First-principles data

Task: estimate the r2SCAN result for ordered KHfBr2.5Cl0.5 (Amm2, orthorhombic).
Answer: average distance from Br to its 2 nearest neighbors 2.772 Å

Task: estimate the r2SCAN+rVV10 result for ordered Pb2CdO2Br0.5Cl1.5 (P1, triclinic).
Answer: average distance from Br to its 2 nearest neighbors 2.860 Å

Q: What does r2SCAN+rVV10 give for Pb2CdO2BrCl (P-1, triclinic)?
A: The average distance from Br to its 2 nearest neighbors is 2.867 Å.

Task: estimate the HSE06 result for RbLiSnBr3Cl3 (P1, triclinic).
Answer: average distance from Br to its 2 nearest neighbors 2.690 Å